{"formula": "Ru", "sg": "P6_3/mmc", "case": "pair of substitutional tungsten (replacing ruthenium) and interstitial hydrogen atoms, 96-site supercell, 2.00 Å apart, sharing 4 host neighbours, H beside 5 Ru", "xc": "PBEsol on rescaled r²SCAN geometries", "remark": "not checked against measurements", "binding energy (positive for attraction) [eV]": -0.017}